DFT results

Crystal  Case  Theory  Remark  Result
second transition state in the aqueous cleavage of the Si-O bond of Si((CH2)3NH2)(OH)2-OSiH3 (a cluster model of a low-k film or a silane's monolayer) by water  3 further explicit waters, in pure water, associative path; at this point: H transfer  ωB97M-V/SMD//B3LYP-D4  -  Si-O Wiberg bond order (bond to the leaving group) 0.56; net atomic charge of the silicon centre from intrinsic atomic orbitals 1.75 e; IAO-derived partial atomic charge on the O being displaced -1.04 e
the aqueous cleavage of the Si-O bond of Si(OSiH3)F2-OSiH3 (a cluster model of SiO2) by water (helped by NH3)  3 further explicit waters, etchant at 1 mol/L, associative path  LC-ωPBE-D3(BJ)/SMD//B3LYP-D4  this method missed its lab check  largest free energy barrier at 25 °C measured from the reactants or any preceding minimum 58.4 kJ/mol; log10(k_Eyring/s⁻¹) per bond at 25 °C with 1 mol/L etchant 2.6